Compound  Space group  Case  Functional  Remark  Result
Mo (molybdenum)  -  substitutional Sn  RPBE  the same calculation in PBEsol missed its lab check  isotropic elastic dipole (positive for lattice expansion) 6.7 eV
amorphous gallium-zinc oxide (5:1 Ga:Zn)  -  Ga atom (neighbours O at 1.85, 1.88 and 1.89 Å; nearest metal Zn at 2.91 Å; 1.8 Å from the defect) with the most spin in its sphere at an O vacancy (charge +1; the missing O was bonded to 2 Ga and 2 Zn; nearest metals Ga at 1.8 Å, Zn at 2.0 Å, Zn at 2.2 Å, Ga at 2.3 Å and Ga at 3.2 Å)  LAK on r2SCAN geometries  not checked against measurements; a learned potential made the glass; the isotropic part lacks core polarization; this form is never the stable one in HSE06  ⁶⁹Ga isotropic hyperfine coupling constant 2630 MHz; ⁶⁹Ga principal hyperfine coupling (smallest in magnitude) 2561 MHz; intermediate-magnitude ⁶⁹Ga A-tensor principal component 2566 MHz; largest-magnitude ⁶⁹Ga A-tensor principal component 2762 MHz
hexagonal La2O3  P-3m1  F on O's site, on the 1a site with 6 La + 6 O neighbours at a mean 2.94 Å, with the pure elements as reservoirs  r2SCAN with HSE06 band edges  a lower state may be missing; not checked against measurements  energy of defect formation with the Fermi level at the gap centre -1.52 eV; most stable charge state with the Fermi level at midgap 1 e
extra Al atom in densified amorphous SiO2  -  net charge +2, Fermi energy at midgap, cell average over ground-state sites  HSE06 on r2SCAN geometries  not checked against measurements; the glass is a bond-switching model  E_sol (ref. free Al atom) -1.41 eV
tetragonal HfSiO4 (hafnium silicate)  I4_1/amd, tetragonal  Al substitutional on Si  DD-RSH-CAM  a lower state may be missing; a further charge may be stable; this method missed its lab check  lowest stable charge state q -1 e
2×1-reconstructed, hydrogen-passivated silicon (001) surface under −1.5% epitaxial strain  -  neutral Sn atom on Si's site, simulation cell of area 2.29 nm²  r2SCAN+rVV10  its k-points omit Γ, so the gap may be too wide  calculated gap of the thin slab with its surface states (with Sn in the third atomic layer (between the dimer rows)) 1.29 eV; calculated gap of the thin slab with its surface states (with Sn in the third atomic layer (under a dimer row)) 1.29 eV
amorphous InGaZnO4 (cooled at 3 K/ps)  -  O atom (neighbours Ga at 1.97 Å (which has 5 O), In at 2.14 Å (4 O), In at 2.24 Å (6 O), In at 2.42 Å (5 O); 4.18 Å from the defect) at an O vacancy holding one H (charge 0; as H on metal; the missing O was bonded to 2 In, 1 Ga and 1 Zn; nearest metals In at 1.6 Å, Ga at 2.3 Å, Zn at 2.3 Å, In at 2.4 Å and Ga at 3.4 Å)  r²SCAN  a learned potential made the glass; it may ionize in a larger cell; this form is never the stable one in HSE06  atomic s spin population ρ_s in the PAW sphere 0.005 electrons; p contribution to the atom's net spin in its projector augmented-wave (PAW) sphere 0.044 electrons
gas-phase dissociative electron attachment e⁻ + PhCOOH → C7H5O2 (SMILES [O]C(=O)c1ccccc1) + H⁻  -  parent molecule: benzoic acid  PBE0-D3(BJ)//ωB97X-D3(BJ)  not checked against measurements  thermodynamic threshold energy at 0 K 3.85 eV